DFT results

Q: What does transition-state theory on optB88-vdW//r²SCAN+rVV10 give for the reaction O-H* + HfCp(NMe2)3 → O-Hf(NMe2)3* + CpH (HfCp(NMe2)3 = (cyclopentadienyl)tris(dimethylamido)hafnium) on non-crystalline InGaZnO₄ with 6.9 surface OH groups per square nanometer (1.16 nm² slab cell, gas phase at 10 Pa) (remark: r2SCAN+rVV10 missed its lab check on sticking probabilities; a higher saddle may lie on the way; crowded by its periodic images; one patch of a glass that a learned potential made; the slab has a lower form)?
A: The Arrhenius activation energy at 250 °C, relative to the adsorbed state is 0.67 eV, the log10 k_fwd (k_fwd in s⁻¹, adsorbed reactant) at 250 °C is 8.3, the log10 of the backward rate constant (s⁻¹) at 250 °C is 7.1 and the log10 of the probability of reaction per gas-surface collision at 250 °C is 0.0.

Q: What does transition-state theory on ωB97M-V//r²SCAN+rVV10 give for the reaction Ru(dmbd)(CO)3 → Ru(dmbd)(CO)2* + CO (Ru(dmbd)(CO)3 = tricarbonyl(2,3-dimethylbutadiene)ruthenium) on Si0.5Ge0.5(100)-(2×1), with one H on each dimer atom (1.22 nm² cell, gas at 10 Pa) (remark: r2SCAN+rVV10 missed its lab check on sticking probabilities; one random arrangement of the alloy; with estimated vibrations)?
A: The Arrhenius activation energy at 250 °C, relative to the adsorbed state is 1.66 eV, the log10 k_fwd (k_fwd in s⁻¹, adsorbed reactant) at 250 °C is -2.3, the log10 of the backward rate constant (s⁻¹) at 250 °C is 2.1 and the log10 of the probability of reaction per gas-surface collision at 250 °C is -14.5.

Q: What does r²SCAN+rVV10 give for tris(acetylacetonato)ruthenium adsorbed on clean Pt(111) (slab cell with a surface area of 1.67 nm²) (remark: its electronic state is in doubt; the adsorbed molecule has a nearly broken bond)?
A: The dipole moment change per cell upon adsorption (positive end outward = positive) is 1.85 e Å, the work-function shift on adsorption is -2.00 eV, the zero-point energy correction to the adsorption energy is -0.05 eV and the molar entropy of adsorption (harmonic) at 250 °C and 1 bar is -265 J/(mol K).

Q: What does transition-state theory on rev-vdW-DF2//r²SCAN+rVV10 give for the reaction Co(C5H5)* + H2 → CoH(C5H5)* + H* (with that H on an atom that held the fragment) on amorphous Si3N4 with 4.3 NH2 and 4.3 NH per nm², carrying the product of N-H* + CoCp2 → N-Co(C5H5)* + CpH (1.16 nm² cell, gas at 10 Pa) (remark: not checked against measurements; a bond of the adsorbed molecule is much longer than in the gas; includes a rearrangement of the surface; its edge-sharing tetrahedra may be unusually reactive; one patch of a glass that a learned potential made; the precursor's own reaction is doubtful; the reference surface relaxed to a lower form; the slab has a lower form)?
A: The Arrhenius activation energy at 250 °C, relative to the adsorbed state is 0.72 eV, the log10 k_fwd (k_fwd in s⁻¹, adsorbed reactant) at 250 °C is 6.4 and the lg(rf / s⁻¹) per site, reverse reaction excluded, T = 250 °C is -2.5.